{"formula": "GeSn4C", "sg": "Cm", "xc": "r²SCAN", "shortest bond length from Ge to its first coordination sphere [angstrom]": 1.984, "longest Ge–neighbour distance in the first coordination sphere [angstrom]": 1.984}
{"formula": "SrGeNb2O8", "sg": "C2/m", "xc": "HSE", "shortest bond length from Ge to its first coordination sphere [angstrom]": 1.848, "longest Ge–neighbour distance in the first coordination sphere [angstrom]": 1.904}